Calculated properties

Formula	Space group	Functional	Remark	Energy relative to the composition-weighted average of Zr2GaSe4 and Zr2GaS4 in their P2/m forms [meV per atom]
monoclinic Ga2 S5 Se3 Zr4	Cm	MS1	doubtful: it includes the strain energy of another functional's geometry	3.759